Computed values

When Sr2FeSbO6 (P21/m) is calculated with r2SCAN+U, the magnetic moment is 0.00 μB/atom.
We ran r2SCAN meta-GGA on Cs4CrAgAs2 (Imm2) and found that its magnetic moment is 0.00 μB/atom.
We ran r2SCAN+rVV10 on RbGaS2 (C2/c) and found that its magnetic moment is 0.00 μB/atom.
When MgSbSe2Br (C2/m) is calculated with rev-vdW-DF2, the magnetic moment is 0.00 μB/atom.
We ran r2SCAN+rVV10 on KLi2(OH)3 (Ama2) and found that its magnetic moment is 0.00 μB/atom.
We ran r2SCAN meta-GGA on europous fluoride (P-62m) and found that its magnetic moment is 2.33 μB/atom.
When trimanganese silicide (Pm-3m) is calculated with r2SCAN meta-GGA, the magnetic moment is 0.39 μB/atom.
When YbZnSn (P63mc) is calculated with r2SCAN meta-GGA, the magnetic moment is 0.00 μB/atom.
When Co3SbO6 (R3) is calculated with r2SCAN+U, the magnetic moment is 0.00 μB/atom.
We ran r2SCAN+rVV10 on Li2NiOsO6 (R3) and found that its magnetic moment is 0.00 μB/atom.
We ran r2SCAN meta-GGA on Li7Rh (Fmm2) and found that its magnetic moment is 0.00 μB/atom.
When EuZr(BO3)2 (P-31c) is calculated with r2SCAN meta-GGA (remark: the magnetic order is undecided), the magnetic moment is 0.70 μB/atom.